Simulation summary

| crystal | case | theory | remark | result |
|---|---|---|---|---|
| amorphous In-Zn-O with In:Zn = 2:1 | O atom (bonded to 3 In and 1 Zn at 2.11 to 2.16 Å), defect-free, quenched sample 3 | HSE06 on r2SCAN geometries | such values missed their lab check; a learned potential made the glass | quadrupole coupling C_Q of ¹⁷O -2.41 MHz |
| amorphous In-Ga oxide (In:Ga = 3:1) | O atom (bonded to 3 In and 1 Ga; 2.44 Å from the defect) at an O vacancy holding two H (charge 0; as two H on metals; the missing O was bonded to 3 In and 1 Ga; nearest metals Ga at 2.1 Å, In at 2.2 Å, In at 2.2 Å, In at 2.3 Å and In at 3.6 Å) | HSE06 on r2SCAN geometries | such values missed their lab check; a learned potential made the glass | quadrupole coupling C_Q of ¹⁷O 2.07 MHz |
| amorphous phase of In-Ga-Zn-O with 2:1:3 cation stoichiometry | O atom (bonded to 2 Ga and 1 Zn at 1.82 to 2.09 Å), defect-free, quenched sample 7 | DFT-r2SCAN | such values missed their lab check; a learned potential made the glass | quadrupole coupling C_Q of ¹⁷O 5.49 MHz; field-gradient asymmetry η 0.73 |
| amorphous In-Ga-Zn oxide (In:Ga:Zn = 2:3:1) | O atom (bonded to 1 In and 2 Ga; 3.02 Å from the defect) at an O vacancy holding two H (charge +2; as one H on metal and a hydroxyl; the missing O was bonded to 1 In and 2 Ga; nearest metals Ga at 1.8 Å, In at 2.2 Å, Ga at 2.5 Å, Ga at 3.4 Å and Ga at 3.8 Å) | LAK on r2SCAN geometries | such values missed their lab check; a learned potential made the glass | quadrupole coupling C_Q of ¹⁷O 5.63 MHz |